Simulation summary

* MgIrBr6 (C2/m): r²SCAN+rVV10 formation energy -0.77 eV/atom
* Ga$_2$Au$_2$ScCa (P-3m1, No. 164): DFT-r2SCAN formation energy -0.81 eV/atom
* ZnNi$_2$Nb (Pmmn, No. 59): DFT-r2SCAN formation energy -0.23 eV/atom
* Fe$_5$YP$_3$ (Pnma, No. 62): DFT-r2SCAN formation energy -0.62 eV/atom
* Nb$_5$B$_2$Sb (I4/mcm, No. 140): DFT-r2SCAN formation energy -0.56 eV/atom
* ZnRh$_4$Ca$_2$As$_3$ (P-4m2, No. 115): DFT-r2SCAN formation energy -0.83 eV/atom
* Sc3Mn2Ga9 (Immm): DFT-r2SCAN formation energy -0.47 eV/atom
* ThCaTl$_2$Se$_4$ (P2/m, No. 10): r²SCAN+rVV10 formation energy -1.51 eV/atom
* SnIrSe4 (C2/m): r²SCAN+rVV10 formation energy -0.38 eV/atom
* AuPd$_6$Fe$_2$ (C2/m, No. 12): DFT-r2SCAN formation energy -0.13 eV/atom
* Ba4TeSeS2 (P2/m): r²SCAN+rVV10 formation energy -2.32 eV/atom
* Fe14CoSi (Cmmm): DFT-r2SCAN formation energy -0.09 eV/atom